Computed values

Calculations on an S vacancy with 2 H atoms added near the interface between amorphous HfO2 and monolayer WS2 (1L-WS2 side of interface 1, defect-interface separation 1.5 Å) with r2SCAN+rVV10 (remark: one site in one model; not checked against measurements) yield a binding energy (positive if bound) relative to 2 separate atoms of interstitial H 0.4 Å into the monolayer WS2 (Fermi level at the CBM of monolayer WS2) of 0.44 eV.